Ba2Fe2O5 (P4/mmm) by PET-OMat-S (machine-learned potential) (remark: not the ground state) -> average volume per atom 15.0 Å³/atom
Cu4CdSi2S7 (C2) by DFT-PBEsol -> average volume per atom 17.9 Å³/atom